Calculated properties

triclinic SrC2 [P-1], started as P-1 (form 2); AM05 (remark: doubtful: it includes the strain energy of another functional's geometry); relative energy E_rel vs. the P-1 (form 1) polymorph -0.020 meV atom⁻¹